Crystal & Space group & Case & Method & Remark & Result \\
\hline
ZrN & Fm$\bar{3}$m & Cr solute, rich limits from the elemental reference phases or the onset of spontaneous vacancy formation, neglecting secondary compound phases & PBEsol on r2SCAN geometries & not checked against measurements & equilibrium activation energy for diffusion by the interstitial mechanism, relative to its most stable site (Zr-rich limit) 4.92 eV; equilibrium activation energy for diffusion by the interstitial mechanism, relative to its most stable site (N-rich limit) 7.89 eV \\
single Cd atom on freestanding pristine monolayer 1T-SnS$_2$ & - & - & RPBE on r2SCAN+rVV10 geometries & not checked against measurements; a lower state that displaces an atom of the sheet isn't counted & penetration barrier through the sheet from the most stable site 1.85 eV \\
4H-SiC & - & Si$_{\mathrm{C}}$–Cl$_{\mathrm{C}}$ complex, 4H polytype, charge +3, on the C site with 4 Si at 1.89 Å, atom: Cl with 4 Si at 2.24 to 2.38 Å, part of the defect & HSE06 ΔSCF on r2SCAN geometries & such values missed their lab check, which had only other elements & Cl 2p core-level binding energy shift relative to substitutional Cl on the C site in charge state +3 -0.12 eV \\
reaction Ir(cod)(Cp)* + O* → Ir(cod)* + cyclo[CH(O)CHCHCHCH]* on Ir(211) & - & cod: 1,5-cyclooctadiene & harmonic transition-state theory on optB88-vdW//rev-vdW-DF2 & the same calculation in rev-vdW-DF2 missed its lab check on barriers; the saddle is only one stage's, and another may be higher; the barrier may be far too high, as the path may not begin at the reactant's lowest pose; DFT didn't follow the whole path & log10 of the reverse rate constant in s⁻¹ at 300 °C, per site at unit coverages -18.8 \\
Ga,V co-doped antipolar orthorhombic Pbca ZrO$_2$ with 9.38% Ga and 9.38% V on the cation sites & - & zero stress, one Zr$_{26}$Ga$_3$V$_3$O$_{64}$ special quasirandom structure (SQS) & DFT-LDA & not checked against measurements & smallest pseudocubic lattice constant 4.947 Å; intermediate edge length of the pseudocubic cell 5.012 Å; longest pseudocubic lattice parameter 5.167 Å \\
B-Ta$_2$O$_5$ & C2/c & Br$_{\mathrm{O}}$ center, Wyckoff position 4e, coordinated by 2 Ta at 1.91 Å on average & r²SCAN & - & number of unpaired spins in charge state +7 0.0 \\
amorphous In-Ga-O with In:Ga = 3:1 & - & O atom (bonded to 4 In; 3.21 Å from the defect) at an O vacancy holding two H (charge +2; as one H on metal and a hydroxyl; the missing O was bonded to 4 In; nearest metals In at 2.2 Å, In at 2.2 Å, In at 2.2 Å, In at 2.7 Å and In at 3.8 Å) & r²SCAN & not checked against measurements; a learned potential made the glass; without the cell's charged background, about 0.2 eV higher per unit of positive charge; with the core hole its sign may differ & initial-state O 1s binding energy relative to the average for oxygen in the defect-free film 0.04 eV; O 1s binding energy shift without final-state effects, relative to the same atom in the absence of the defect 0.12 eV \\
bare Cu(111) & - & surface Cu atom (bonded to 9 Cu, and to Co of the adsorbate; level with the adsorbate-free surface's top heavy atom; one of 2 alike) beside the adsorbed product of the step CoCp(CO)2 → Co(C5H5)(CO)* + CO*, coverage 1.14 per nm² & r2SCAN on r2SCAN+rVV10 geometries & not fully relaxed in its magnetic state; the product may have lower forms & Bader effective charge of copper in the ground state -0.02 e; final-state Bader charge of Cu, including the core-hole charge 0.49 e \\
reaction Rh(hfac)(CO)2* + O* → Rh(CF3C(O)CC(CF3)O)(CO)2* + OH* on Rh(100) & - & hfac: hexafluoroacetylacetonate & r2SCAN+rVV10//rev-vdW-DF2 & the same calculation in rev-vdW-DF2 missed its lab check; the barrier may be too low, as DFT didn't follow the whole path & barrier height from the separately adsorbed reactants 1.28 eV \\
the aqueous cleavage of the W-O bond of WO2(OH)-OWO2OH (a cluster model of WO3) by H2SO4 & - & 3 further explicit waters, etchant at 1 mol/L, its parts already together, a path on which the metal first binds the new group & PBE0-D3(BJ)/SMD//B3LYP-D4 & this method missed its lab check; includes the metal's uptake of water; the metal may hold too few waters; forms with a further bridge, which can be much lower, were left out & reactant-complex free energy at 25 °C, referenced to the free reactants -16.3 kJ/mol; Gibbs free energy of the first transition state (W-O bond formation) relative to the separated reactants at 25 °C -9.8 kJ/mol; ΔG of the first intermediate (bond unbroken, new non-aqua ligand on the metal) vs. separated reactants at 25 °C -11.5 kJ/mol; ΔG(separated reactants → transition state 2) for forming the W–O bond at 25 °C -8.5 kJ/mol; free energy of intermediate 2, with the bond unbroken and a new non-aqua ligand on the metal centre, relative to the isolated reactants at 25 °C -29.2 kJ/mol; ΔG‡ for W-O bond cleavage via TS3 measured from the separated reactants at 25 °C 3.7 kJ/mol \\
dissociation of adsorbed HF into adsorbed F and H on the Si-terminated (111) surface of C54-type TiSi$_2$ precovered with 15.4 F per nm² & - & lateral cell area: 1.36 nm² & harmonic transition-state theory on RPBE//rev-vdW-DF2 & the layer has a lower arrangement that the search missed; the surface itself rearranges; counts from the reactant's rearranged layer; may include a further rebuilding of the surface & log10 of the reactive sticking probability at 300 °C, assuming no blocking by the layer -9.4 \\
cubic Y$_2$O$_3$ & - & Hf$_{\mathrm{Y}}$–Ge$_{\mathrm{Y}}$ complex, charge -2, on the Y site with 6 O at 2.28 Å and the Y site with 6 O at 2.25 to 2.33 Å, atom: O with 1 Hf at 1.97 Å and 2 Y at 2.20 to 2.31 Å, 2.0 Å from the defect & r2SCAN ΔSCF & such values missed their lab check & O 1s XPS chemical shift relative to the defect-free host -0.99 eV; initial-state O 1s binding-energy shift with respect to the pristine crystal -0.86 eV; screening contribution to the O 1s binding-energy shift with respect to the pristine crystal -0.13 eV \\
a free-standing (100) film of 6 cation layers cut from polar orthorhombic (Pca21) ZrO2 & - & polar axis c, 1×2 cell, bare, doped with 2 Sc for Zr and 1 O vacancy per 51 Å² cell, dopants in the second cation layer & one-shot HSE06 on r2SCAN+rVV10 orbitals and geometries & the same calculation in r2SCAN+rVV10 missed its lab check; includes a move of the O vacancy to the surface; includes a rearrangement of a face with the dopants in the middle & E$_{seg}$, energy with the dopants at the segregated site minus that with them at the film center -0.159 eV per Sc \\
the gas-phase protolysis InCp + PH3 → In(PH2) + CpH & - & - & PBE0-D3(BJ)//ωB97X-D3(BJ) & the same calculation in ωB97M-V missed its lab check on activation energies & enthalpic barrier at 298 K from infinitely separated reactants along the singlet reaction path 102.8 kJ/mol \\
Si(111)-2×2 with adatoms plus rest atoms, clean & - & surface Si atom (bonded to 3 Si, and to S of the adsorbate; 0.2 Å above the adsorbate-free surface's top heavy atom) beside reacted EtSH (split into C2H5S (on Si) and H (on Si)), surface coverage 0.65 nm⁻² & r2SCAN+rVV10 & the real surface's full reconstruction is left out; other products may be lower & d$_{min}$(Si–Si) 2.45 Å; largest bond length d(Si–Si) 2.48 Å; Si–S bond length to the adsorbate 2.13 Å \\
wurtzite Zn$_{0.67}$Mg$_{0.33}$O with gallium substituted on 4.17% of cation sites and a compensating cation-vacancy concentration of 2.08% of cation sites & - & fully relaxed, single Zn$_{29}$Mg$_{16}$Ga$_2$O$_{48}$ SQS, single domain & r2SCAN+rVV10 & not checked against measurements & e$_{33}$ 1.52 C/m2; e$_{31}$ -0.67 C/m2; e$_{15}$ -0.46 C/m2; effective e$_{31}$ of a clamped film -1.54 C/m2 \\